{"formula": "GeN4Si2(010) slab", "sg": "No. 11", "case": "4.5 Å thick film", "xc": "DFT (PBE)", "IP [eV]": 5.9}
{"formula": "Li2O3V(010) slab", "sg": "No. 9", "case": "4.2 Å thick film", "xc": "r2SCAN meta-GGA", "IP [eV]": 3.4}
{"formula": "InAlAsSb", "sg": "R3m", "case": "(11-20) surface, 4.3 Å film", "xc": "DFT-LDA", "IP [eV]": 5.4}
{"formula": "CdSeSnTe(11-20) slab", "sg": "No. 160", "case": "4.3 Å thick film", "xc": "DFT-LDA", "IP [eV]": 5.3}
{"formula": "rhombohedral Bi2Se3", "sg": "R-3m", "case": "sheet, 3 layers", "xc": "rev-vdW-DF2", "IP [eV]": 5.8}
{"formula": "MgO2Zn(11-20) slab", "sg": "No. 166", "case": "6.0 Å thick film", "xc": "r2SCAN meta-GGA", "IP [eV]": 5.0}
{"formula": "2H-S2Sn", "case": "freestanding sheet, 1 layer thick", "xc": "DFT-LDA", "IP [eV]": 6.9, "measured": "S2Sn (P-3m1): ionisation energy = 6.44 eV (single crystal, 300 K, slight surface contamination, possible band bending, XPS)"}
{"formula": "CoLiO4P(100) slab", "sg": "No. 82", "case": "4.8 Å thick film", "xc": "WC", "IP [eV]": 5.3}